DFT results

DFT (r2SCAN) gives La4GaTe3(010) surface [P2/c] an E_vac − EF of 2.9 eV.
r2SCAN+rVV10 predicts that the (212) surface of La2InTe [P4/mmm] has an E_vac − EF of 3.2 eV.